| Crystal | System | Method | Remark | Core-level Hf 4f7/2 binding-energy shift (relative to the substrate's own line) [eV] |
|---|---|---|---|---|
| clean m-HfO2(001) | surface Hf atom (bonded to 6 O, and to S of the adsorbate; 1.0 Å below the adsorbate-free surface's top heavy atom) beside reacted EtSH (split into C2H5S (on Hf) and H (on O)), coverage 0.95 per nm² | HSE06 ΔSCF on r2SCAN+rVV10 geometries | its lab check passed, but had no case like this; the surface is metastable, as it has a lower form; other products may be lower; less sure for a transition metal in a compound | 0.16 |